First-principles data

Formula & System & Functional & Remark & Result \\
\hline
CF2(a) → CF(a) + F(a) on the Ir(111) facet & - & harmonic transition-state theory on r2SCAN+rVV10//rev-vdW-DF2 & the same calculation in rev-vdW-DF2 missed its lab check on barriers & log10 of the forward rate constant in s⁻¹ (200 °C) 9.5; log10 of the forward rate constant in s⁻¹ (300 °C) 10.1; log10 of the forward rate constant in s⁻¹ (400 °C) 10.5; log10 of the backward rate constant in s⁻¹ (300 °C, per site at unit coverages) 4.3 \\
step *Mo(acac)3 + *O → *Mo(CH3C(O)CC(CH3)O)(acac)2 + *OH on the (110) facet of molybdenum & acac: acetylacetonate & harmonic transition-state theory on r2SCAN+rVV10//rev-vdW-DF2 & the same calculation in rev-vdW-DF2 missed its lab check on barriers; the barrier may be too low, as DFT didn't follow the whole path & log10 of the forward rate constant in s⁻¹ (200 °C, per site at unit coverages) -5.5; log10 of the forward rate constant in s⁻¹ (300 °C, per site at unit coverages) -2.3; log10 of the forward rate constant in s⁻¹ (400 °C, per site at unit coverages) -0.1; log10 of the backward rate constant in s⁻¹ (300 °C, per site at unit coverages) 5.8 \\
the reaction NH3* + I* → NH2* + HI* on Rh(111) & - & harmonic transition-state theory on rev-vdW-DF2 & this method missed its lab check on barriers; only an estimate, as no saddle converged & log10 of the forward rate constant in s⁻¹ (200 °C, per site at unit coverages) -12.6; log10 of the forward rate constant in s⁻¹ (300 °C, per site at unit coverages) -8.1; log10 of the forward rate constant in s⁻¹ (400 °C, per site at unit coverages) -4.9; log10 of the backward rate constant in s⁻¹ (300 °C, per site at unit coverages) 9.4 \\
CCH2CH2C(a) → CCH2CHC(a) + H(a) on the Ru(0001) facet & - & harmonic transition-state theory on r2SCAN+rVV10//rev-vdW-DF2 & the same calculation in rev-vdW-DF2 missed its lab check on barriers & log10 of the forward rate constant in s⁻¹ (200 °C) 9.3; log10 of the forward rate constant in s⁻¹ (300 °C) 9.9; log10 of the forward rate constant in s⁻¹ (400 °C) 10.3; log10 of the backward rate constant in s⁻¹ (300 °C, per site at unit coverages) 6.5 \\
the reaction hfac* + N2H4* → Hhfac* + NH2NH* on Cu(111) & Hhfac: hexafluoroacetylacetone (enol), hfac: hexafluoroacetylacetonate & harmonic transition-state theory on r2SCAN+rVV10//rev-vdW-DF2 & the same calculation in rev-vdW-DF2 missed its lab check on barriers; a lower minimum lies just before the saddle & log10 of the forward rate constant in s⁻¹ (200 °C, per site at unit coverages) 6.1; log10 of the forward rate constant in s⁻¹ (300 °C, per site at unit coverages) 7.0; log10 of the forward rate constant in s⁻¹ (400 °C, per site at unit coverages) 7.6 \\
the reaction Al(N(CH3)2)F2* → Al(N(CH3)2)F* + F* on Al-terminated Al3Ti(110) & - & harmonic transition-state theory on optB88-vdW//rev-vdW-DF2 & the same calculation in rev-vdW-DF2 missed its lab check on barriers & log10 of the forward rate constant in s⁻¹ (200 °C) 6.5; log10 of the forward rate constant in s⁻¹ (300 °C) 7.7; log10 of the forward rate constant in s⁻¹ (400 °C) 8.5; log10 of the backward rate constant in s⁻¹ (300 °C, per site at unit coverages) 11.8; log10 of the reaction probability per collision from the gas (300 °C) 0.0 \\
reaction Rh(C2H4)2(Cp)* → Rh(C2H4)(Cp)* + C2H4* on Al/Rh-terminated RhAl(110) & - & harmonic transition-state theory on optB88-vdW//rev-vdW-DF2 & the same calculation in rev-vdW-DF2 missed its lab check on barriers; only an estimate, as no saddle converged & log10 of the forward rate constant in s⁻¹ (200 °C) 0.6; log10 of the forward rate constant in s⁻¹ (300 °C) 3.2; log10 of the forward rate constant in s⁻¹ (400 °C) 5.0; log10 of the backward rate constant in s⁻¹ (300 °C, per site at unit coverages) -9.3; log10 of the reaction probability per collision from the gas (300 °C) -7.1 \\